| compound | theory | remark | E<sub>b</sub> for penetration through the sheet, from the landing site [eV] |
|---|---|---|---|
| Ir adatom on suspended graphene with a double vacancy in which 4 of the edge carbons are substituted by O | HSE06+rVV10 on r2SCAN+rVV10 geometries | not checked against measurements; a trap on the path costs more to leave | 1.24 |
| single Cr atom on suspended h-BN monolayer with a tetravacancy centred on one N whose 6 edge atoms are substituted by O | RPBE on r2SCAN+rVV10 geometries | not checked against measurements | 0.80 |